Computed values

At the r2SCAN+rVV10 level, lone cesium atom on a free-standing one-layer 1H-WSe2 membrane with a top-side Se vacancy dimer (where it lands from below) shows a Bader charge of Cs of 0.89 e, a Hirshfeld moment of Cs of 0.00 μB, a net spin moment of 1 μB and a shortest Cs-Se distance of 3.48 Å.